Computed values

crystal, symmetry, case, theory, relative energy taking the R-3m atomic ordering with 25% unlike-species pairs as zero [meV/atom]
ScAlN2, R-3m, -, PET-OMat-S (machine-learned potential), -4.890
CaO2Zn, R-3m, R3m atomic arrangement with 50% mixed pairs, SevenNet-0 (machine-learned potential), -3.934